Within HSE06 ΔSCF on r2SCAN geometries, an O atom (of a hydroxyl; neighbours In at 2.13 Å (which has 6 O), In at 2.42 Å (5 O), In at 2.50 Å (6 O), In at 2.62 Å (5 O); H at 1.014 Å; 1.01 Å from the defect) at interstitial H (charge -1; as a hydroxyl; nearest metals In at 2.5 Å, In at 2.6 Å, In at 2.6 Å, In at 2.7 Å and In at 3.0 Å) in amorphous In-Zn oxide (In:Zn = 5:1) (remark: a learned potential made the glass; it may ionize in a larger cell; metals trap two of the electrons, and in HSE06 such forms are almost never as stable as charge +1; includes a lasting rearrangement of the glass; without the cell's charged background, about 0.2 eV higher per unit of positive charge) is found to have a ΔBE(O 1s) relative to the O mean in the defect-free film of 0.38 eV.
An O atom (neighbours Ga at 1.83 Å (which has 5 O), In at 2.11 Å (5 O), In at 2.20 Å (6 O)) in InGaZnO4 (amorphous, quench rate = 3 K/ps) (defect-free, melt-quenched sample 1) was studied in r2SCAN ΔSCF (remark: not checked against measurements; a learned potential made the glass), where its ΔBE(O 1s) relative to the O mean in the defect-free film equals -0.83 eV.
The indium-hydrogen pair (In_Hf–H_i) in monoclinic hafnium(IV) oxide (space group P21/c) (charge 0, atom: O with 1 H at 0.98 Å, 2 Hf at 2.16 to 2.25 Å and 1 In at 2.22 Å, 1.0 Å from the defect) was studied in PBEsol ΔSCF on r2SCAN geometries (remark: such values missed their lab check), where its O 1s BE shift referenced to the same crystallographic site in the pristine host equals 2.00 eV and its ΔE_B(O 1s) relative to the perfect-crystal O site average equals 1.77 eV.
An O atom (bonded to 1 H at 0.96 Å and 2 Al at 1.79 to 1.81 Å; bonded to the added H; 4.3 Å into the amorphous Al2O3 from the interface) at an O vacancy with added 2 H (charge +2; 1.4 Å into the amorphous Al2O3 from the interface) in a stack of amorphous Al2O3 on amorphous InGaZn4O7 was studied in r2SCAN ΔSCF on HSE06 geometries (remark: atoms' shifts narrowly missed their lab check; one small model of the interface; includes a wider rearrangement of the stack; includes this model's interface dipole), where its O 1s BE shift (reference: mean peak position inside the amorphous InGaZn4O7, defect absent) equals 2.39 eV.
An O atom (in H5HfO3Si; bonded to H and Hf; accepting an H bond from O; one of 2 alike) of the adsorbed product of the step Hf-O-H* + SiH3(NiPr2) → Hf-O-SiH3* + HNiPr2 (earlier: HfCl4 binds at O-H and loses Cl as HCl, then H2O replaces the grafted group's Cl with OH, releasing HCl (three times)) on (101) face of alpha-cristobalite SiO2 carrying 4.9 hydroxyls per square nanometre as single silanols (adsorbed at a surface density of 0.61 × 10¹⁴ per cm²) was studied in PBEsol ΔSCF on r2SCAN+rVV10 geometries (remark: not checked against measurements; the product may have lower forms), where its oxygen 1s core-electron binding energy shift (ΔCEBE) from O bonded to 2 H in gaseous H2O equals -2.19 eV.
An O atom (bonded to 2 Al at 1.76 to 1.79 Å and 1 Ru at 2.12 Å; 2.2 Å into the amorphous Al2O3 from the electrode's outer plane) in a stack of metal-insulator-metal structure with Ru(0001) electrodes and an amorphous Al2O3 dielectric was studied in PBEsol ΔSCF on r2SCAN geometries (remark: atoms' shifts narrowly missed their lab check; one small model of the interface; the stack has a lower, rebuilt form; the shift's zero is unsure by a few tenths of an eV), where its O 1s core-level shift with respect to the mean binding energy in a-Al2O3 3–5.5 Å from the metal equals -1.10 eV, its O 1s core-level shift in the initial-state approximation with respect to the mean line in the amorphous Al2O3 between 3 and 5.5 Å from the metal equals -0.13 eV and its core-hole screening contribution to the O 1s shift with respect to the average line in the amorphous Al2O3 between 3 and 5.5 Å from the metal equals -0.97 eV.
An O atom (bonded to 1 P at 1.63 Å and 1 Si at 1.64 Å with an angle of 151°; bonded to the added P; at the Si0.75Ge0.25/SiO2 interface at the channel's lower face) at a Si dangling bond (backed by two Ge and one O) with P in place of the Si (charge 0; 0.3 Å into the Si0.75Ge0.25 from the Si0.75Ge0.25/SiO2 interface at the channel's lower face) in a stack of HfO2/SiO2 on strained Si0.75Ge0.25(001) with the in-plane lattice constant of Si was studied in HSE06 ΔSCF (remark: atoms' shifts narrowly missed their lab check; one small model of the interface; the alloy is an ordered stand-in), where its O 1s core-electron binding energy (CEBE) minus its mean inside the amorphous SiO2 on the channel's top face without the defect equals -1.04 eV.
Within r2SCAN ΔSCF, an O atom (neighbours Ga at 1.88 Å (which has 4 O), In at 2.09 Å (5 O), In at 2.18 Å (5 O), In at 2.58 Å (6 O); 2.48 Å from the defect) at an O vacancy (charge +2; the missing O was bonded to 3 In; nearest metals In at 2.3 Å, In at 2.3 Å, In at 2.5 Å, In at 3.1 Å and In at 3.2 Å) in amorphous In-Ga-Zn-O (In:Ga:Zn = 10:1:1) (remark: not checked against measurements; a learned potential made the glass; without the cell's charged background, about 0.2 eV higher per unit of positive charge) is found to have a ΔBE(O 1s) relative to the O mean in the defect-free film of 0.67 eV.
Within HSE06 ΔSCF, an O atom (bonded to 2 Si at 1.62 Å with an angle of 148°; 5.5 Å into the amorphous SiO2 from the interface) in a stack of SiO2 on Si(001) under 1.5% biaxial tension (remark: atoms' shifts narrowly missed their lab check; one small model of the interface) is found to have an E_B − ⟨E_B⟩ for O 1s (average taken inside the amorphous SiO2) of 0.06 eV.
An O atom (neighbours In at 2.12 Å (which has 4 O), In at 2.17 Å (5 O), Zn at 2.18 Å (4 O), In at 2.22 Å (5 O); 2.54 Å from the defect) at interstitial H (charge -1; as H on metal; nearest metals Zn at 1.8 Å, In at 1.8 Å, Ga at 2.3 Å, Zn at 2.6 Å and In at 3.5 Å) in amorphous In-Ga-Zn-O (In:Ga:Zn = 3:1:2) was studied in LAK ΔSCF on r2SCAN geometries (remark: not checked against measurements; a learned potential made the glass; usually not the lowest form at this charge; without the cell's charged background, about 0.2 eV higher per unit of positive charge), where its ΔBE(O 1s) relative to the O mean in the defect-free film equals -0.27 eV.
Within r2SCAN ΔSCF, the vacancy-vacancy pair (V_Al–V_O) in alpha-aluminum(III) oxide (charge -1, atom: O with 3 Al at 1.74 to 1.84 Å, 2.0 Å from the defect) (remark: such values missed their lab check) is found to have a change in oxygen 1s binding energy from its perfect-crystal value of -1.86 eV, an initial-state contribution to the O 1s core-level shift relative to the perfect crystal of -2.02 eV and a core-hole screening component of the oxygen 1s XPS chemical shift vs. the defect-free crystal of 0.16 eV.
The magnesium-sodium pair (Mg_Zn–Na_Zn) in wurtzite zinc monoxide (charge -1, atom: O with 1 Mg at 1.91 Å, 2 Zn at 1.91 Å and 1 Na at 2.18 Å, 1.9 Å from the defect) was studied in HSE06 ΔSCF on r2SCAN geometries (remark: such values missed their lab check), where its change in oxygen 1s binding energy from its perfect-crystal value equals -1.26 eV.
An O atom (bonded to 2 Hf at 1.97 to 1.98 Å with an angle of 133°; 2.2 Å into the amorphous HfO2 from the interface) in a stack of amorphous HfO2 on monolayer WS2 was studied in r2SCAN ΔSCF on HSE06+D3(BJ) geometries (remark: atoms' shifts narrowly missed their lab check; one small model of the interface), where its E_B − ⟨E_B⟩ for O 1s (average taken inside the amorphous HfO2) equals -0.86 eV.
Within PBEsol ΔSCF on r2SCAN geometries, an O atom (bonded to 3 Al at 1.77 to 1.92 Å; 2.7 Å from the defect's centre; 3.8 Å into the amorphous Al2O3 from the electrode's outer plane) at H on O's site (1.8 Å into the amorphous Al2O3 from the electrode's outer plane) in a stack of metal-insulator-metal stack (amorphous Al2O3, TiN(001) electrodes, O excess of 5.2 atoms/nm²) (remark: atoms' shifts narrowly missed their lab check; one small model of the interface; the stack has a lower, rebuilt form; the shift's zero is unsure by a few tenths of an eV) is found to have an E_B(O 1s) − ⟨E_B⟩(O 1s in defect-free amorphous Al2O3, 3–5.5 Å from the metal) of 0.37 eV, a frozen-orbital (initial-state) contribution to the O 1s BE shift relative to the mean line of defect-free amorphous Al2O3 at 3–5.5 Å from the metal of 0.39 eV and an O 1s final-state shift relative to the mean line of defect-free amorphous Al2O3 between 3 and 5.5 Å from the metal of -0.02 eV.
Within HSE06 ΔSCF on r2SCAN geometries, an O atom (of a hydroxyl; neighbours Zn at 2.09 Å (which has 4 O), In at 2.32 Å (6 O), In at 2.39 Å (5 O); H at 0.968 Å; 0.97 Å from the defect) at interstitial H (charge +1; as a hydroxyl; nearest metals Zn at 2.6 Å, In at 2.7 Å, In at 2.7 Å, In at 2.9 Å and Zn at 2.9 Å) in amorphous In-Ga-Zn oxide (In:Ga:Zn = 5:1:6) (remark: a learned potential made the glass; without the cell's charged background, about 0.2 eV higher per unit of positive charge) is found to have a ΔBE(O 1s) relative to the O mean in the defect-free film of 2.00 eV.
An O atom (in CH3O3S; bonded to S; accepting an H bond from O) of reacted MeSO3H (split into CH3O3S (on Zr) and H (on O)) on (-111)-oriented monoclinic ZrO2 after surface hydroxylation (4.5 × 10¹⁴ OH/cm² in bridging sites) (adsorbed at a surface density of 0.75 × 10¹⁴ per cm²) was studied in r2SCAN ΔSCF on r2SCAN+rVV10 geometries (remark: not checked against measurements; other products may be lower), where its O 1s XPS chemical shift from O bound to S in gas-phase methanesulfonic acid (MSA) equals -1.38 eV, its initial-state part of the O 1s shift (relative to O bonded to S in gaseous MeSO3H) equals 0.13 eV and its final-state (screening) part of the O 1s shift (relative to O bonded to S in gaseous MeSO3H) equals -1.51 eV.